Calculated properties

When the beta-CaB4O7 (110) surface (top layer BO, then 2 O, from the bulk band edges) is calculated with HSE06, the ionization energy is 8.10 eV.